| Compound | System | Theory | Remark | Result |
|---|---|---|---|---|
| Si(001)-(2×1):H surface with SB steps of the rebonded type, bare only at the reaction site | reaction SiH4(g) → SiH3* + H* (dissociative adsorption) at the two atoms of the upper terrace's last dimer (bare Si and bare Si), 4.73 nm² cell | rev-vdW-DF2//r2SCAN+rVV10 | r2SCAN+rVV10 missed its lab check on barriers | activation barrier (from the adsorbed state) 0.27 eV; transition-state energy (relative to the separated reactants) 0.03 eV; reverse barrier 2.10 eV; overall barrier (largest rise from any state to a later one) 0.27 eV |
| OH-functionalized (0001) surface of 4H-SiC (one Si–OH bond per top Si atom) | etch step (*C)3Si(OH) + HCl(g) → (*C)2SiCl(OH) + *CH (HCl breaking the Si-C back bond), 0.98 nm² cell | r2SCAN+rVV10 | this method missed its lab check on barriers; on the hexagonally stacked one of this polytype's two terraces | activation barrier (from the adsorbed state) 3.76 eV; transition-state energy (relative to the separated reactants) 3.41 eV; reverse barrier 0.66 eV |
| methylated amorphous SiO2 with 2.8 Si-CH3/nm² and 1.4 OH/nm² (model of SiOCH) | reaction O-H* + SiPh(OMe)3 → O-SiPh(OMe)2* + MeOH (SiPh(OMe)3 = trimethoxy(phenyl)silane), 1.45 nm² cell | ωB97M-V//r2SCAN+rVV10 | r2SCAN+rVV10 missed its lab check on barriers; one patch of a glass that a learned potential made; the slab may have a lower form | activation barrier (from the adsorbed state) 1.38 eV; transition-state energy (relative to the separated reactants) 0.15 eV |
| otherwise clean Si(001)-2×1 | reaction SiH2Cl* → SiHCl* + H* (decomposition of an adsorbed fragment; the group's H moves to a surface Si atom that is three or more bonds from its site, and its Si atom bonds to a surface Si atom that is two bonds from its site) at the two atoms of one dimer (Si-SiH2Cl and Ge-Cl), 2.36 nm² cell | rev-vdW-DF2//r2SCAN+rVV10 | r2SCAN+rVV10 missed its lab check on barriers; a bare dimer is flat rather than buckled in some state; a spin crossing wasn't calculated; its electronic state is in doubt | activation barrier 1.00 eV; reverse barrier 1.31 eV |
| bare C54-TiSi2(001) | reaction HfCp2Me2 → C12H15Hf* + H* (by C-H scission; HfCp2Me2 = bis(cyclopentadienyl)dimethylhafnium), 1.57 nm² cell | RPBE//r2SCAN+rVV10 | r2SCAN+rVV10 missed its lab check on barriers; a lower, reacted state exists; the slab has a lower form | activation barrier (from the adsorbed state) 1.36 eV |
| Na2Si2O5 in the amorphous state | reaction Si-O + H2O → Si-OH + H-O of one molecule with one Si-O bond, at one 1.57 Å bond picked for a low transition state, with the attacked Si bonded to 4 O, and the leaving O to 1 Si and 3 Na at angles of 119°, 119° and 120° to the bond | r2SCAN+rVV10 | barely checked against measurements; a learned potential made the glass; other bonds change too; probably about 0.2 eV too low, to judge by coupled cluster on molecules; the search is unsure in glasses with a metal; includes the molecule's move from another atom, where it may react more easily; the attacked bond doesn't fully break | activation barrier (from the molecule's lowest state beside the bond) 1.17 eV |
| pristine Ge(100) in the p(2×2) asymmetric-dimer structure | etch step Br2(g) → 2 Br (each on 1 Ge) (Br2 breaking its Br-Br bond), 1.28 nm² cell | r2SCAN+rVV10 | not checked against measurements; no saddle was found | activation barrier (from the start of the path) 0.00 eV |
| amorphous HfO2 with 6.7 OH per nm² | reaction O-H* + Ru(dmpd)2 → O-Ru(dmpd)* + Hdmpd (Ru(dmpd)2 = bis(2,4-dimethylpentadienyl)ruthenium), 1.19 nm² cell | r2SCAN+rVV10 | this method missed its lab check on barriers; an approximate top, which may be no true saddle; one patch of a glass that a learned potential made; the saddle may be that of another motion | activation barrier (from the adsorbed state) 1.47 eV; transition-state energy (relative to the separated reactants) -0.02 eV |